Calculated properties

At the GW (G0W0@PBEsol) level, InAlO3 (R3c) (+1% biaxial strain in the (10-10) plane) shows a calculated energy gap of 3.77 eV.
According to DFT-PBEsol, Hf3TiO8 (Amm2) has a calculated energy gap of 2.76 eV.